r2SCAN+rVV10 gives a near-interface V_W in a-HfO2/1L WSe2 (3.2 Å into the monolayer WSe2 from interface 2, at a site bonded to 6 Se) (remark: one site in one model; the carrier is trapped on other atoms nearby; the same calculation in HSE06 missed its lab check) a trap level Et(0/-1) measured from EV of the WSe2 monolayer of 0.17 eV.